Simulation summary

rev-vdW-DF2//r2SCAN+rVV10 predicts that the etch step (*O)3SiF + F(g) → (*O)2SiF2 + *O• (F• breaking the Si-O back bond, from the Si side) on F-covered α-cristobalite SiO2(101), 4.9 F per nm² (surface area of 1.63 nm² per cell) (remark: r2SCAN+rVV10 missed its lab check on barriers; a barrierless path may exist; semilocal DFT tends to lower or remove radicals' barriers) has an activation barrier (from the adsorbed state) of -0.02 eV, a transition-state energy (relative to the separated reactants) of -0.56 eV, a reverse barrier of 0.56 eV and an overall barrier (largest rise from any state to a later one) of 0.00 eV.
r2SCAN+rVV10 predicts that Pca2₁ ZrO2 with 6.25% La on cation sites and 3.12% H on anion sites (0 GPa, Zr30La2O62H2 quasirandom supercell, single configuration) has a mean Bader charge of La of 2.13 e, a mean Bader charge of Zr of 2.68 e, a mean Bader charge of O of -1.35 e and a mean Bader charge of H of -0.62 e.
r2SCAN+rVV10 predicts that the etch step (*Si)(*SiH)SiF2 + HF(g) + H2O(g) → (*Si)SiF3 + *SiH2 + H2O(g) (HF breaking the Si-Si chain bond, with H2O as the proton's relay; once the site has reacted with 1 HF) on H-terminated Si(110) (one H per surface Si atom) (simulation cell of 1.25 nm²) has a Si-F distance at the transition state (a bond that the reaction forms) of 1.66 Å, a O-H distance at the transition state (a bond that the reaction forms) of 0.98 Å, a Si-H distance at the transition state (a bond that the reaction forms) of 1.79 Å, a F-H distance at the transition state (a bond that the reaction breaks) of 1.70 Å, a O-H distance at the transition state (a bond that the reaction breaks) of 1.24 Å and a Si-Si distance at the transition state (a bond that the reaction breaks) of 2.89 Å.
rev-vdW-DF2 predicts that interstitial O at the coincidence interface of Al-terminated θ-CuAl2(001) with two sheets of graphene (one solute atom per 1.08 nm², matched at 3:20 surface cells, rotated by 15°, graphene strained by 3.5% and -0.4%) (remark: the same calculation in r2SCAN missed its lab check; an idealized interface, with no sites tried inside the graphene) has a Rice-Wang change in the work of separation per solute atom (negative if embrittling) (solute on the CuAl2 fracture surface) of -0.07 eV.
harmonic transition-state theory on optB88-vdW//rev-vdW-DF2 predicts that the dissociation of Al(CH3CH(CH2)CH3)2(Me-amd)* into Al(CH3CH(CH2)CH3)2* and Me-amd* on Al/Sc-terminated Al3Sc(111) (Me-amd: N,N'-dimethylacetamidinate) (remark: the same calculation in rev-vdW-DF2 missed its lab check on barriers) has a log10 of the forward rate constant in s⁻¹ (200 °C) of 10.2, a log10 of the forward rate constant in s⁻¹ (300 °C) of 10.6, a log10 of the forward rate constant in s⁻¹ (400 °C) of 10.9, a log10 of the backward rate constant in s⁻¹ (300 °C, per site at unit coverages) of 6.4 and a log10 of the reaction probability per collision from the gas (300 °C) of 0.0.
RPBE//r2SCAN+rVV10 gives fluorinated ZrO2(-111) (monoclinic, rearranged, with F) + 1.5 adsorbed HF per nm² (surface area of 1.33 nm² per cell) a shift of the vacuum level from the unmodified surface (against the potential deep in the slab) of -0.05 eV.
HSE06 on r2SCAN geometries predicts that a Ga atom (bonded to 4 O; 3.08 Å from the defect) at interstitial H (charge -1; as H on metal; nearest metals Ga at 1.7 Å, Zn at 1.8 Å, Zn at 2.6 Å, In at 3.0 Å and Ga at 3.1 Å) in amorphous InGaZnO4 (cooled at 270 K/ps) (remark: such values missed their lab check; a learned potential made the glass; usually not the lowest form at this charge) has a quadrupole coupling C_Q of ⁷¹Ga of 15.3 MHz.
r2SCAN-D4//ωB97X-D3(BJ) predicts that the gas-phase silylation reaction CuCl + Si2H6 → Cu(SiH3) + SiH3Cl (remark: not checked against measurements) has a reaction enthalpy at 298 K of -36.5 kJ/mol.
PBEsol on r2SCAN geometries gives a primary C recoil in cubic silicon carbide [F-43m] (29.7 eV PKA bonded to 4 Si, 184-atom supercell, 0 K, recoil along [-0.08 -1 -0.75], 33° from the direction to a bonded neighbor, impact parameter 0.5 Å relative to the C atom 3.0 Å ahead, single trajectory) (remark: not checked against measurements) a potential energy over the perfect crystal's (at the trajectory's highest frame) of 21.97 eV.
r²SCAN gives an O atom (bonded to 2 In and 1 Zn; to 3 In and 1 Zn without the defect; 2.72 Å from the defect) at an O vacancy (charge 0; the missing O was bonded to 1 In and 2 Zn; nearest metals In at 1.2 Å, Zn at 2.3 Å, Zn at 2.4 Å, In at 3.0 Å and Zn at 3.1 Å) in amorphous In-Ga-Zn oxide (In:Ga:Zn = 2:1:3) (remark: such values missed their lab check; a learned potential made the glass; includes a lasting rearrangement of the glass) a quadrupole coupling C_Q of ¹⁷O of 6.10 MHz and a field-gradient asymmetry η of 0.37.
r2SCAN+rVV10 gives MoCl5 adsorbed on a full inhibitor layer of 1,2-ethanedithiol (bound by ethanedithiol + NH2* → C2H5S2* + NH3; 3.4 per nm²), less one molecule per cell, on a-Si3N4 with 4.3 NH2/nm² and 4.3 NH/nm² (A = 1.16 nm² per cell) (remark: not checked against measurements; one patch of a glass that a learned potential made; the reference layer relaxed to a lower form; the slab has a lower form) a molecular adsorption energy (negative if bound) of -1.33 eV.
r2SCAN with HSE06 band edges predicts that Be on B's site in Al7BN8 [Cm] (an ordered alloy, in the growth that favours it most, with chemical potentials relative to the elements of -1.33 eV for Be and -1.72 eV for B) (remark: the host itself is unstable; the chemical potentials are unsure; not checked against measurements) has a formation energy with Fermi level at valence band top (charge -1) of 1.12 eV and a formation energy with Fermi level in mid gap of -1.43 eV.
CCSD(T) with measured sublimation enthalpies predicts that the reaction Ru(CH3)Cp(CO)2(g) + CH3OH(g) → Ru(s) + CpH(g) + HCHO(g) + 2 CO(g) + CH4(g) has a reaction enthalpy at 298 K of 1.37 eV.
r2SCAN+rVV10 gives a rutile TiO2 supercell (8 formula units) with 5 Hf substituting for Ti (one SQS supercell, lattice relaxed at 0 GPa, space group Imm2, axes as in ideal rutile with a ≤ b) (remark: not checked against measurements; the cell is polar, so this may be a frozen ferroelectric's response; undoped rutile TiO2 comes out much too soft; includes local shifts around the defects) an ionic polarization from formal charges of 9.5 μC/cm².
HSE06-D3(BJ)//r2SCAN+rVV10 gives an inhibitor layer of butylamine (bound by BuNH2 + OH* → C4H10N* + H2O) on amorphous HfO2 with 6.7 OH/nm² (A = 1.19 nm² per cell) (remark: r2SCAN+rVV10 missed its lab check on layers' densities and losses; one patch of a glass that a learned potential made) a reaction energy per added molecule (from 0 to 0.8 per nm²) of 0.18 eV, a reaction energy per added molecule (from 0.8 to 1.7 per nm²) of 0.20 eV, a reaction energy per added molecule (from 1.7 to 2.5 per nm²) of 0.23 eV and a reaction energy per added molecule (from 2.5 to 3.3 per nm²) of 0.37 eV.
r²SCAN gives diffusion of the Co vacancy along the coincidence interface of B20 CoSi(001) with Ti-terminated TiN(111) (coincidence-site match of 6:15 surface cells, θ = 0°, TiN strain 1.5%, -2.4%) (remark: this method missed its lab check; an idealized interface; the host has moments that may be an artifact; not relaxed in its magnetic state; the saddle's electronic state is unsure; the interface was relaxed in a higher electronic state) a migration barrier in the easiest direction minus the bulk's of -0.62 eV and a migration barrier in the easiest direction minus the bulk's, plus the segregation energy of -0.89 eV.
rev-vdW-DF2 predicts that Al(C2H5)Cp adsorbed on Al-terminated Al3Ti(110) has a net Bader charge on the adsorbate of -0.45 e, a work function change on adsorption (one adsorbate per 1.4 nm²) of -0.30 eV and a highest harmonic wavenumber of the adsorbate of 3134 cm-1.
harmonic transition-state theory on rev-vdW-DF2 predicts that the reaction MoCp(CO)2(NO)* + O* → MoCp(CO)(NO)* + CO2* on Mo(321) (remark: this method missed its lab check on barriers; only an estimate, as no saddle converged; further bonds break past the saddle) has a log10 of the forward rate constant in s⁻¹ (200 °C, per site at unit coverages) of -11.6, a log10 of the forward rate constant in s⁻¹ (300 °C, per site at unit coverages) of -6.9, a log10 of the forward rate constant in s⁻¹ (400 °C, per site at unit coverages) of -3.6 and a log10 of the backward rate constant in s⁻¹ (300 °C, per site at unit coverages) of 1.6.
r²SCAN predicts that an Al interstitial in orthorhombic AlZr [Cmcm] (remark: another form has nearly the same energy) has a relaxation volume (192-site supercell) of 19.4 Å³ and a distance from the defect atom to the nearest Al atom of 2.43 Å.
ωB97M-V//ωB97X-D3(BJ) predicts that the dissociative (e,2e) reaction of gas-phase GeH2(AsH3) leading to neutral GeH(AsH3) and the H⁺ ion (remark: not checked against measurements) has a thermochemical threshold energy at 0 K of 16.39 eV.
RPBE//rev-vdW-DF2 gives an adsorbed Co atom on the Si-terminated CoSi2(111) surface precovered with 8.1 Cl atoms/nm² (in-plane cell area 1.12 nm²) (remark: the same calculation in rev-vdW-DF2 missed its lab check on clean surfaces; the surface itself rearranges) a formation energy (against Co(s)) of 0.30 eV and a change in adsorption energy from the clean surface (positive if weaker) of 0.68 eV.
r2SCAN + Boltzmann transport with a constant relaxation time predicts that monoclinic Pd7Se2 [P2_1/c] (at the r2SCAN equilibrium geometry, lattice constants ordered b < a < c) (remark: this method missed its lab check on Hall coefficients for a constant mean free path; the mean Hall coefficient's sign depends on the scattering that is assumed) has an ordinary weak-field Hall coefficient at 295 K (negative if electron-like) (averaged over directions) of 1.19 ×10⁻¹⁰ m³/C.
RPBE on rescaled r2SCAN geometries predicts that an isolated [110] nanowire with a diameter of 0.83 nm, made of cubic niobium [Im-3m] (longitudinal transport at 300 K, 14 atoms per period) (remark: not checked against measurements; functionals differ widely on its moments) has a ballistic conductance (Fermi level shifted by -0.2 eV) of 5.46 G₀, a ballistic conductance (Fermi level shifted by -0.1 eV) of 6.15 G₀, a ballistic conductance (Fermi level shifted by +0.1 eV) of 5.60 G₀ and a ballistic conductance (Fermi level shifted by +0.2 eV) of 5.47 G₀.
HSE06 on r2SCAN geometries gives an O atom (bonded to 1 In and 2 Ga; 3.17 Å from the defect) at an O vacancy holding two H (charge +2; as one H on metal and a hydroxyl; the missing O was bonded to 1 In and 2 Ga; nearest metals Ga at 1.8 Å, In at 2.1 Å, Ga at 2.2 Å, In at 3.3 Å and Ga at 3.6 Å) in non-crystalline In-Ga oxide of metal composition In:Ga = 1:2 (remark: such values missed their lab check; a learned potential made the glass; the structure isn't a minimum in HSE06) a quadrupole coupling C_Q of ¹⁷O of -5.59 MHz.